Q: What does DFT (PBEsol) give for CrZrWN3 [P3m1] (remark: without LO-TO splitting)?
A: The highest-frequency Γ mode without LO–TO splitting is 647 cm-1.

Q: What does GFN1-xTB (tight binding) give for monoclinic Al₃GaAs₂PSb [No. 6] ((001) plane strained biaxially by +1%) (remark: without LO-TO splitting)?
A: The highest-frequency Γ mode without LO–TO splitting is 399 cm-1.

Q: What does r2SCAN meta-GGA give for Ba2AlGeP [P21/m] (remark: without LO-TO splitting)?
A: The highest-frequency Γ mode without LO–TO splitting is 333 cm-1.

Q: What does r2SCAN meta-GGA give for tetragonal Rh₂NbMg [No. 123] (remark: without LO-TO splitting)?
A: The highest-frequency Γ mode without LO–TO splitting is 308 cm-1.

Task: estimate the HSE06 hybrid DFT result for rhombohedral CuGePS [No. 160] (remark: without LO-TO splitting).
Answer: highest-frequency Γ mode without LO–TO splitting 426 cm-1

Q: What does GAM give for tetragonal Al₄PAs₂Sb [No. 111] (remark: without LO-TO splitting)?
A: The highest-frequency Γ mode without LO–TO splitting is 383 cm-1.

Task: estimate the DFT-LDA result for cubic In₂Pd [No. 225] (remark: without LO-TO splitting).
Answer: highest-frequency Γ mode without LO–TO splitting 162 cm-1

Task: estimate the HSE06 hybrid DFT result for Mg2PbSiPAs3 [P1] (remark: without LO-TO splitting).
Answer: highest-frequency Γ mode without LO–TO splitting 448 cm-1